{"compound": "wurtzite GaN", "space_group": "P63mc", "system": "Ca on Ga's site next to Sc on Ga's site, charge 0, spin 1/2, about C1 symmetry, nucleus: Sc with 4 N at 2.01 to 2.08 Å, part of the defect, 4.9 Å from the atom with the most spin", "method": "DFT-HSE06", "remark": "transition-metal guests' couplings missed their lab check", "scandium-45 isotropic hyperfine constant [MHz]": -0.05, "axial anisotropic part b of the scandium-45 hyperfine tensor (A∥ = a + 2b) [MHz]": 0.13}
{"compound": "monoclinic hafnium dioxide", "space_group": "P21/c, No. 14", "system": "pair made of a sulfur dopant on an oxygen site and a scandium dopant on a hafnium site, charge 0, spin 1/2, on the O site with 3 Hf at a mean 2.08 Å, about C1 symmetry, nucleus: Sc with 6 O at 2.06 to 2.39 Å and 1 S at 2.41 Å, part of the defect, 2.41 Å from the atom with the most spin", "method": "PBEsol on HSE06 geometries", "remark": "transition-metal guests' couplings missed their lab check; this charge is never the stable one", "scandium-45 isotropic hyperfine constant [MHz]": 10.9, "axial anisotropic part b of the scandium-45 hyperfine tensor (A∥ = a + 2b) [MHz]": 4.97}
{"compound": "α-Al2O3", "space_group": "R-3c", "system": "Sc on Al's site, charge -1, spin 1/2, about C1 symmetry, nucleus: Sc with 6 O at 2.04 to 2.19 Å, part of the defect and with the most spin", "method": "DD-PBE0 on HSE06 geometries", "remark": "transition-metal guests' couplings missed their lab check; the orbital term is left out, and may be large", "scandium-45 isotropic hyperfine constant [MHz]": -73.8, "axial anisotropic part b of the scandium-45 hyperfine tensor (A∥ = a + 2b) [MHz]": 40.3}
{"compound": "monoclinic zirconium oxide", "space_group": "P21/c, No. 14", "system": "pair made of a germanium dopant on a zirconium site and a scandium dopant on a zirconium site, charge 0, spin 1/2, about C1 symmetry, nucleus: Sc with 6 O at 2.05 to 2.28 Å, part of the defect, 2.85 Å from the atom with the most spin", "method": "DFT-HSE06", "remark": "transition-metal guests' couplings missed their lab check; a lower, rearranged state exists", "scandium-45 isotropic hyperfine constant [MHz]": 0.74, "axial anisotropic part b of the scandium-45 hyperfine tensor (A∥ = a + 2b) [MHz]": 1.38}
{"compound": "4H-carborundum", "system": "pair made of an aluminum dopant on a silicon site and a scandium dopant on a silicon site, 4H polytype, charge -1, spin 1/2, on the hexagonal site of Si and the quasi-cubic site of Si, about Cs symmetry, nucleus: Sc with 4 C at 2.09 to 2.17 Å, part of the defect, 2.14 Å from the atom with the most spin", "method": "PBEsol on HSE06 geometries", "remark": "transition-metal guests' couplings missed their lab check", "scandium-45 isotropic hyperfine constant [MHz]": 14.0, "axial anisotropic part b of the scandium-45 hyperfine tensor (A∥ = a + 2b) [MHz]": 27.5}
{"compound": "anatase TiO2", "space_group": "I41/amd", "system": "Sc on Ti's site, charge 0, spin 1/2, about C2v symmetry, nucleus: Sc with 6 O at 2.03 to 2.24 Å, part of the defect, 2.24 Å from the atom with the most spin", "method": "PBEsol on HSE06 geometries", "remark": "transition-metal guests' couplings missed their lab check; a lower, rearranged state exists", "scandium-45 isotropic hyperfine constant [MHz]": -7.91, "axial anisotropic part b of the scandium-45 hyperfine tensor (A∥ = a + 2b) [MHz]": -0.19}